Calculated properties

With r²SCAN, we obtain for B at the Σ7 (321)[-111] symmetric tilt grain boundary in bcc W (most stable interstitial site, one solute atom per 0.94 nm²) (remark: this method missed its lab check) an energy change on moving the solute from an interstitial site in bulk W to the segregation site of -3.54 eV.